Compound; System; Functional; Remark; Result
hydrogenated a-SiCN containing 21 atom % H (Si46N32C26H28 supercell); one Ar atom, at one cell's bottleneck, in a ring of 9 Si, 4 C and 5 N atoms, centred 1.34 Å from the nearest atom of the undisturbed glass, closest contact Ar to H 2.05 Å; rev-vdW-DF2 on r2SCAN+rVV10 geometries; "not checked against measurements; the glass is a bond-switching model"; "overall permeation barrier along the optimal minimum-energy path (MEP) through the glass, referenced to the isolated gas species 2.79 eV; overall diffusion barrier along the optimal minimum-energy path (MEP) through the glass, referenced to the lowest-energy site 2.60 eV"
organosilicate glass (SiCOH) with CH2 as a quarter of its bridges (modelled as Si32C16O48H32); one CO molecule, at one cell's bottleneck, in a ring of 8 Si, 2 C and 6 O atoms, centred 1.32 Å from the nearest atom of the undisturbed glass, closest contact O to H 2.35 Å; rev-vdW-DF2 on r2SCAN+rVV10 geometries; "not checked against measurements; the glass is a bond-switching model; the top is approximate, as no saddle converged"; "overall permeation barrier along the optimal minimum-energy path (MEP) through the glass, referenced to the isolated gas species 0.64 eV; overall diffusion barrier along the optimal minimum-energy path (MEP) through the glass, referenced to the lowest-energy site 0.92 eV"
BPSG (Si28B6P4O75 model, Si:B:P = 14:3:2); one CO molecule, at one cell's bottleneck, in a ring of 7 Si, 1 B, 2 P and 10 O atoms, centred 2.2 Å from the nearest atom of the undisturbed glass, closest contact C to O 2.55 Å; r2SCAN on r2SCAN+rVV10 geometries; "not checked against measurements; the glass is a bond-switching model"; "overall permeation barrier along the optimal minimum-energy path (MEP) through the glass, referenced to the isolated gas species 1.57 eV; overall diffusion barrier along the optimal minimum-energy path (MEP) through the glass, referenced to the lowest-energy site 1.61 eV"
a-Si:H with 10 at.% H (H12Si108 model); one NO molecule; r2SCAN on r2SCAN+rVV10 geometries; "not checked against measurements; a learned potential made the glass; the search can miss sites where the gas takes an electron or reacts; for the intact gas, which may also react with the glass; may be too low, as a cell with no path isn't counted; in some cells the gas reacts beyond the saddle"; "barrier to permeation (highest point of the easiest path through the glass, relative to the free gas, median from one cell) 1.45 eV; barrier to diffusion (highest point of the easiest path through the glass, relative to the lowest site, median from one cell) 1.34 eV"
amorphous phase of HfO2; one He atom, at one cell's bottleneck, in a ring of 3 Hf and 3 O atoms, centred 1.62 Å from the nearest atom of the undisturbed glass, closest contact He to O 1.94 Å; r2SCAN on r2SCAN+rVV10 geometries; "not checked against measurements; a learned potential made the glass"; "overall permeation barrier along the optimal minimum-energy path (MEP) through the glass, referenced to the isolated gas species 2.25 eV; overall diffusion barrier along the optimal minimum-energy path (MEP) through the glass, referenced to the lowest-energy site 1.59 eV"
sp²-bonded amorphous BN; one Ar atom, at one cell's bottleneck, in a ring of 8 B and 8 N atoms, centred 2.03 Å from the nearest atom of the undisturbed glass, closest contact Ar to B 2.45 Å; r2SCAN+rVV10; "not checked against measurements; the glass is a bond-switching model"; "overall permeation barrier along the optimal minimum-energy path (MEP) through the glass, referenced to the isolated gas species 2.00 eV; overall diffusion barrier along the optimal minimum-energy path (MEP) through the glass, referenced to the lowest-energy site 1.94 eV; ZPE-corrected minus uncorrected permeation barrier 0.03 eV"
amorphous hydrogenated silicon carbide (a-SiC:H) containing 42 at.% hydrogen (Si40C44H60 model); one Ne atom, at one cell's bottleneck, in a ring of 11 Si and 11 C atoms, centred 1.62 Å from the nearest atom of the undisturbed glass, closest contact Ne to H 2.01 Å; PBE0-D3(BJ) on r2SCAN+rVV10 geometries; "not checked against measurements; the glass is a bond-switching model"; "overall permeation barrier along the optimal minimum-energy path (MEP) through the glass, referenced to the isolated gas species 0.89 eV; overall diffusion barrier along the optimal minimum-energy path (MEP) through the glass, referenced to the lowest-energy site 0.92 eV"
amorphous phase of InGaZnO4; one He atom, at one cell's bottleneck, in a ring of 2 Ga, 2 Zn and 4 O atoms, centred 1.26 Å from the nearest atom of the undisturbed glass, closest contact He to O 2.07 Å; rev-vdW-DF2 on r2SCAN+rVV10 geometries; "not checked against measurements; a learned potential made the glass; bonds of the glass change; the energy may include a settling of the glass"; "overall permeation barrier along the optimal minimum-energy path (MEP) through the glass, referenced to the isolated gas species 1.86 eV; overall diffusion barrier along the optimal minimum-energy path (MEP) through the glass, referenced to the lowest-energy site 1.60 eV"
amorphous SiBCN with 8% H (modelled as Si28B24N54C8H10); one Kr atom, at one cell's bottleneck, in a ring of 4 Si, 3 B and 7 N atoms, centred 1.6 Å from the nearest atom of the undisturbed glass, closest contact Kr to B 2.17 Å; r2SCAN on r2SCAN+rVV10 geometries; "not checked against measurements; the glass is a bond-switching model"; "overall permeation barrier along the optimal minimum-energy path (MEP) through the glass, referenced to the isolated gas species 6.11 eV; overall diffusion barrier along the optimal minimum-energy path (MEP) through the glass, referenced to the lowest-energy site 5.79 eV"
amorphous phase of Al3O3N; one He atom, at one cell's bottleneck, in a ring of 4 Al, 1 N and 3 O atoms, centred 0.97 Å from the nearest atom of the undisturbed glass, closest contact He to O 1.87 Å; PBE0-D3(BJ) on r2SCAN+rVV10 geometries; "not checked against measurements; a learned potential made the glass; bonds of the glass change"; "overall permeation barrier along the optimal minimum-energy path (MEP) through the glass, referenced to the isolated gas species 2.13 eV; overall diffusion barrier along the optimal minimum-energy path (MEP) through the glass, referenced to the lowest-energy site 1.81 eV"
amorphous phase of Si3N4; one He atom, at one cell's bottleneck, in a ring of 4 Si and 4 N atoms, centred 1.85 Å from the nearest atom of the undisturbed glass, closest contact He to N 2.02 Å; r2SCAN+rVV10; "not checked against measurements; a learned potential made the glass"; "overall permeation barrier along the optimal minimum-energy path (MEP) through the glass, referenced to the isolated gas species 2.49 eV; overall diffusion barrier along the optimal minimum-energy path (MEP) through the glass, referenced to the lowest-energy site 2.31 eV; ZPE-corrected minus uncorrected permeation barrier 0.11 eV"
standard-density a-SiO2 network prepared by the bond-switch technique; one H2 molecule, at one cell's bottleneck, in a ring of 7 Si and 7 O atoms, centred 2.39 Å from the nearest atom of the undisturbed glass, closest contact H to O 2.39 Å; r2SCAN+rVV10; "this method missed its lab check on average over such films; the glass is a bond-switching model"; "overall permeation barrier along the optimal minimum-energy path (MEP) through the glass, referenced to the isolated gas species 0.17 eV; overall diffusion barrier along the optimal minimum-energy path (MEP) through the glass, referenced to the lowest-energy site 0.31 eV; ZPE-corrected minus uncorrected permeation barrier 0.09 eV"
amorphous phase of Si4O5N2; one CO molecule, at one cell's bottleneck, in a ring of 6 Si, 1 N and 5 O atoms, centred 1.98 Å from the nearest atom of the undisturbed glass, closest contact C to O 2.39 Å; r2SCAN on r2SCAN+rVV10 geometries; "not checked against measurements; a learned potential made the glass; for the intact gas, which may also react with the glass"; overall permeation barrier along the optimal minimum-energy path (MEP) through the glass, referenced to the isolated gas species 1.84 eV
SiOCN glass (H atomic fraction 11%, model stoichiometry Si40O40N18C10H14); one Ne atom, at one cell's bottleneck, in a ring of 11 Si, 2 C, 2 N and 7 O atoms, centred 2.25 Å from the nearest atom of the undisturbed glass, closest contact Ne to H 2.30 Å; rev-vdW-DF2 on r2SCAN+rVV10 geometries; "not checked against measurements; the glass is a bond-switching model; the top is approximate, as no saddle converged"; "overall permeation barrier along the optimal minimum-energy path (MEP) through the glass, referenced to the isolated gas species 0.06 eV; overall diffusion barrier along the optimal minimum-energy path (MEP) through the glass, referenced to the lowest-energy site 0.17 eV"
amorphous silicon oxycarbide with 9% C and no H (modelled as Si42C10O64); one HCl molecule, at one cell's bottleneck, in a ring of 10 Si, 1 C and 9 O atoms, centred 2.32 Å from the nearest atom of the undisturbed glass, closest contact H to O 1.65 Å; rev-vdW-DF2 on r2SCAN+rVV10 geometries; "not checked against measurements; the glass is a bond-switching model; for the intact gas, which may also react with the glass; the top is approximate, as no saddle converged"; "overall permeation barrier along the optimal minimum-energy path (MEP) through the glass, referenced to the isolated gas species 0.69 eV; overall diffusion barrier along the optimal minimum-energy path (MEP) through the glass, referenced to the lowest-energy site 1.17 eV"
amorphous phase of TiO2; one He atom, at one cell's bottleneck, in a ring of 5 Ti and 5 O atoms, centred 1.63 Å from the nearest atom of the undisturbed glass, closest contact He to O 2.17 Å; r2SCAN on r2SCAN+rVV10 geometries; "not checked against measurements; a learned potential made the glass; bonds of the glass change"; "overall permeation barrier along the optimal minimum-energy path (MEP) through the glass, referenced to the isolated gas species 0.99 eV; overall diffusion barrier along the optimal minimum-energy path (MEP) through the glass, referenced to the lowest-energy site 0.91 eV"